With DFT-r2SCAN, we obtain for LaLuAl₂O₆ in P-3m1, #164 (under 15 GPa) a cell volume per atom of 11.5 Å3/atom.
Calculations on SrSbS4 in P-1 (+3% biaxial strain in the (001) plane, other dimensions held) with DFT-r2SCAN yield a strain energy per atom of 5.914 meV per atom and a mean in-plane stress σ∥ (positive = tensile) of 1.027 GPa.
With DFT-r2SCAN, we obtain for Mo₂Fe₃Al in P4/mmm, #123 a DOS within ~0.2 eV of EF of 0.705 states/eV per atom, a spin polarization near EF of 51.08 % and a maximum local spin moment of 2.290 μB.
With r2SCAN+D3(BJ), we obtain for SiCl₂F₃I in Cmce, #64 a computed smallest direct gap of 2.809 eV.
Calculations on BaCdO₂ in P4/mmm, #123 with DFT-HSE06 yield a lowest zone-centre optic mode frequency (negative when imaginary) of -197.8 cm^-1.
With DFT-r2SCAN, we obtain for Pt₃Cu₄ in R3m, #160 (biaxially strained by +3% in the (10-10) plane, cell otherwise fixed) a mean distance to the closest neighbouring atom of 2.634 angstrom, a minimum distance from Pt to its nearest neighbors of 2.665 angstrom and a longest Pt bond length in the first coordination shell of 2.992 angstrom.
Calculations on Cd4GeSiO8 in P2/m (+0.8% biaxial strain in the (010) plane) with PET-MAD-S 1.6 (machine-learned potential) yield a cell volume per atom of 11.2 Å3/atom.
Calculations on Cu₂Co₇Ni in P3m1, #156 (under 20 GPa) with DFT-r2SCAN yield a DOS within ~0.2 eV of EF of 0.587 states/eV per atom, a spin polarization near EF of -56.88 % and a maximum local spin moment of 1.726 μB.